HSE gives As on Si's site next to a vacancy of Si in 4H-SiC (space group P63mc) (in the lowest form on its migration path) (remark: a rival form or path lies close; not checked against measurements) an Ω_rel for q = +1 with E_F at the valence-band maximum of -6.7 Å3 and a relaxation volume for q = +1, E_F at the CBM of -6.3 Å3.
ωB97M-V//ωB97X-D3(BJ) predicts that the gas-phase dissociative electron attachment e⁻ + HfCl3(OSiMe3) → HfCl3 + OSiMe3⁻ (remark: not checked against measurements) has an E_th (thermochemical, 0 K) of 3.29 eV.
r2SCAN with half a core hole predicts that an O atom (neighbours Ga at 2.05 Å (which has 6 O), Zn at 2.05 Å (5 O), Ga at 2.09 Å (4 O), In at 2.15 Å (5 O); 2.85 Å from the defect) at an O vacancy (charge 0; the missing O was bonded to 2 Ga and 1 Zn; nearest metals Ga at 1.6 Å, Zn at 1.6 Å, Ga at 1.7 Å, Zn at 3.1 Å and In at 3.3 Å) in amorphous InGaZnO4 (a-InGaZnO4) (remark: such values missed their lab check; a learned potential made the glass) has an O K-edge XAS onset shift vs. the same atom in the defect-free structure of -0.29 eV and a defect-induced shift of the same atom's O K-edge absorption centroid of -0.22 eV.
rev-vdW-DF2//r2SCAN+rVV10 predicts that the reaction GeH2(g) → GeH2* (addition to dangling bonds; the Ge atom bridges the two sites) at the two atoms of one dimer (bare Ge and bare Ge) on Si(001)-(2×1) with all other surface sites capped by Cl (surface supercell of 2.36 nm²) (remark: not checked against measurements) has an energy change on going from the separated reactants to the product of -2.41 eV.
PBE0-D3(BJ)//ωB97X-D3(BJ) predicts that the gas-phase dissociation InEt2Cl → InEt2 + Cl (remark: not checked against measurements) has a bond dissociation energy (BDE) at 0 K of 4.30 eV.
r2SCAN on HSE06 geometries gives the hafnium–vacancy complex (HfSi–VO) in quartz (silica) (space group P3_221, No. 154) (charge -1, spin 1/2, about C1 symmetry, nucleus: Si with 3 O at 1.68 Å and 1 Hf at 2.62 Å, 2.62 Å from the atom with the most spin) (remark: a lower, rearranged state exists; the isotropic part lacks core polarization) an isotropic part of the ²⁹Si hyperfine tensor of 70.4 MHz and an axial component b of the ²⁹Si hyperfine tensor (A∥ = a + 2b) of -10.5 MHz.
rev-vdW-DF2//r2SCAN+rVV10 gives the reaction HfCl4 → HfCl3* + Cl* at a full inhibitor layer of 1,2,4-triazole (bound by triazole → C2H3N3*; 3.8 per nm²), less one molecule per cell, on bare (0001) face of ruthenium (supercell area of 1.57 nm²) (remark: not checked against measurements; the inhibitors move aside, over an unknown barrier) a ΔE_r for forming the adsorbed products from the non-interacting reactants of -2.66 eV.
HSE06 (partly with r2SCAN force constants) + T-matrix and Boltzmann transport predicts that gallium incorporated on the indium sublattice (GaIn) in cubic indium oxide (1 × 10²⁰ cm⁻³ defects in the +2 charge state on S6 indium sites, excluding phonon scattering by free carriers) (remark: the same calculation in r2SCAN missed its lab check on dopants that give free carriers; the defect's scattering is probably a little low; rough, as an atom is too loosely held to be harmonic) has an average defect scattering rate of 0.5 THz phonons from the force-constant difference alone of 0.17 ns⁻¹, an average defect scattering rate of 1 THz phonons from the force-constant difference alone of 3.0 ns⁻¹, an average defect scattering rate of 1.5 THz phonons from the force-constant difference alone of 19 ns⁻¹, an average defect scattering rate of 2 THz phonons from the force-constant difference alone of 82 ns⁻¹, an average defect scattering rate of 3 THz phonons from the force-constant difference alone of 140 ns⁻¹ and an average defect scattering rate of 4 THz phonons from the force-constant difference alone of 120 ns⁻¹.